First-principles data

- BaY<sub>2</sub>WTe<sub>6</sub> (space group P2<sub>1</sub>/m, #11): r2SCAN+rVV10 calculated density 5.94 g cm⁻³, energy above the lowest-energy combination of other phases 81 meV per atom, crystal binding energy relative to isolated atoms 4.68 eV/atom, total DOS at the Fermi energy 0.14 per eV per atom
- Ta<sub>3</sub>O<sub>4</sub>N (space group P-1, #2): r²SCAN (remark: the magnetic order is undecided) net magnetic moment μ 0.02 μB/atom
- Ti<sub>2</sub>NbO<sub>5</sub> (space group P1, #1): r2SCAN+U (remark: the magnetic order is undecided) max. atomic moment 0.70 Bohr magnetons, magnetization 0.13 T, abs(P(E<sub>F</sub>)) 75 %, min(E<sub>non</sub>-FM) − E<sub>FM</sub> 0.0 meV per magnetic atom
- Ni<sub>2</sub>MoO<sub>5</sub> (space group Ama2, #40): r2SCAN+U net magnetic moment μ 0.00 μB/atom
- La<sub>2</sub>ScNiPt<sub>2</sub>C<sub>4</sub> (space group Pmm2, #25): PET-MAD, harmonic, on a structure that the potential relaxed and DFT didn't frequency of the softest zone-centre optic mode with a machine-learning interatomic potential (negative when imaginary) -65 cm^-1, highest zone-centre mode wavenumber from an ML force field neglecting LO/TO splitting 1521 cm^-1, minimum phonon frequency over cell-doubling q-points with a machine-learned interatomic potential (negative values denote imaginary frequencies) -128 cm^-1, frequency of the most unstable phonon mode with a machine-learned interatomic potential (negative, or 0 if all modes are stable) -128 cm^-1, MLIP maximum phonon frequency 1521 cm^-1
- GaTi<sub>3</sub>N<sub>4</sub> (space group P-6m2, #187): r²SCAN calculated density 5.55 g cm⁻³, energy above the lowest-energy combination of other phases 81 meV per atom, crystal binding energy relative to isolated atoms 6.04 eV/atom, total DOS at the Fermi energy 0.41 per eV per atom
- NiO(OH) (space group Cm, #8): r2SCAN+rVV10 computed band gap E<sub>g</sub> 0.00 eV; vs experiment: NiO(OH) (phase not stated): optical gap 1.75 eV (approximate, n-type, charged electrode material, optical absorption)
- CaMg(PO<sub>4</sub>)F (space group C2/c, #15): r²SCAN bulk modulus B<sub>0</sub> 103 GPa
- Rb<sub>2</sub>KZrSeClF<sub>4</sub> (space group I4mm, #107): HSE06 computed band gap E<sub>g</sub> 4.81 eV
- Mo<sub>3</sub>Ga<sub>2</sub>B<sub>4</sub> (space group Pmmm, #47): r²SCAN formation energy per atom -0.32 eV/atom
- Mo5O14Cl2 (space group P21): r2SCAN+rVV10 net magnetic moment μ 0.00 μB/atom
- HfFeNi4 (space group F-43m), (311) surface: r²SCAN surface energy per unit area 2.37 J/m2
- Mn<sub>2</sub>C (space group Pbcn, #60): r²SCAN calculated density 6.43 g cm⁻³, energy above the lowest-energy combination of other phases 25 meV per atom, crystal binding energy relative to isolated atoms 4.74 eV/atom, total DOS at the Fermi energy 0.52 per eV per atom
- AlZr<sub>3</sub>N<sub>5</sub> (space group C2/m, #12): r²SCAN calculated density 5.35 g cm⁻³, energy above the lowest-energy combination of other phases 69 meV per atom, crystal binding energy relative to isolated atoms 6.65 eV/atom
- HfRu<sub>5</sub>Cu<sub>2</sub> (space group Pma2, #28): r²SCAN volume per atom 14.0 Å³ per atom
- In<sub>6</sub>IrO<sub>12</sub>(0001) slab (space group R-3, #148): r²SCAN ionization potential (IP) 6.48 eV
- Al<sub>2</sub>RhSe<sub>5</sub> (space group C2/m, #12): r2SCAN+rVV10 volume per atom 21.8 Å³ per atom
- Ba2Bi2OSe4 (space group P4/mmm): r²SCAN volume per atom 28.5 Å³ per atom
- Cu2ScTiS4 (space group P3m1): r²SCAN volume per atom 17.5 Å³ per atom
- In<sub>20</sub>As<sub>9</sub>N<sub>11</sub> (space group P2<sub>1</sub>, #4), without spin polarization: r2SCAN+rVV10 formation energy per atom -0.18 eV/atom
- BaLaMnF7 (space group P21): r2SCAN+U net magnetic moment μ 0.00 μB/atom
- NiPd<sub>3</sub>S (space group R-3c, #167), u: 6.6, double counting: fixed, bands: pbesol, kelvin: 600: PBEsol+DMFT at 600 K with U = 6.6 eV and a fixed double counting, paramagnetic computed paramagnetic-phase band gap from dynamical mean-field theory 0.0 eV, ratio of the DMFT effective mass to the band mass 1.64, Sommerfeld parameter γ per f.u. in dynamical mean-field theory (DMFT) 18.8 mJ/(mol K²), largest long-time local moment (z component, paramagnetic DMFT) 0.40 Bohr magnetons, largest equal-time local moment ⟨m_z²⟩^(1/2) from dynamical mean-field theory (DMFT) 1.04 Bohr magnetons
- LaCuO3 (space group R-3c): r²SCAN G-modulus 69 GPa, Young's modulus of elasticity 184 GPa
- HgAlSiSb3 (space group P3m1): r2SCAN+rVV10 formation energy per atom 0.09 eV/atom